First-principles data

Q: What does r²SCAN give for C on O's site next to interstitial Li in beta-Ga2O3 (space group C2/m) (charge -1, on the O site with 4 Ga at 1.87 to 2.07 Å)?
A: The Ga QTAIM charge (single atom, 1.8 Å from the defect centre, lower-valued of 2 site types there) is 1.62 e, the Ga QTAIM charge (single atom, 1.8 Å from the defect centre, higher-valued of 2 site types there) is 1.77 e, the ⟨q_Bader⟩ over 2 O atoms at 2.2 Å from the defect centre is -1.34 e, the atoms-in-molecules (AIM) charge of one oxygen atom 2.3 Å from the defect's center is -1.35 e, the ⟨q_Bader⟩ over 2 Ga atoms at 2.8 Å from the defect centre is 1.79 e and the ⟨q_Bader⟩ over 2 O atoms at 3.1 Å from the defect centre is -1.32 e.

Q: What does r²SCAN give for the (V(Ga) + N(P)) complex in gallium monophosphide (charge -3, atom: Ga with 1 N at 1.91 Å and 3 P at 2.42 Å, 1.9 Å from the defect)?
A: The ground-state Bader charge of Ga is 1.03 e and the Bader charge difference Δq of Ga (defective minus pristine crystal) is 0.23 e.